First-principles data

| Formula | Space group | System | Functional | Remark | Electron work function [eV] |
|---|---|---|---|---|---|
| EuPdGe3 | I4mm | (100) surface, 6.6 Å film | r²SCAN | - | 4.0 |
| Ru2Co2NiAl5 | - | (11-20) film, about 8 Å thick (on the ordered crystal's own axes), with Si for the outermost Al | HISS | doubtful | 4.9 |
| YZrN2 | R-3m | (10-10) surface, 9.5 Å film | r²SCAN | - | 3.7 |
| (010)-oriented Ti2Se3 surface | P21/m | 8.8 Å thick layer | r²SCAN | - | 4.8 |
| (101)-oriented V8Cr surface | I4/mmm | 8.4 Å thick layer | HSE | - | 3.7 |
| (110)-oriented Ti4NbRu5 surface | P4/mmm | 8.7 Å thick layer | r2SCAN+SOC | - | 4.5 |
| (110)-oriented YHfIr2 surface | P4/mmm | 9.1 Å thick layer | GGA-PBEsol | - | 3.9 |
| Sc3As2S | - | (10-10) film, about 10 Å thick ({211} on the underlying cubic axes), with Bi for the outermost Sc | GGA-PBEsol | doubtful | 4.3 |